Calculations on EuSi2 (space group P6/mmm) with r²SCAN yield a magnetization M of 0.00 μ_B/atom.
Calculations on SrAu2Si2 (space group I4/mmm) with r²SCAN yield a magnetization M of 0.00 μ_B/atom.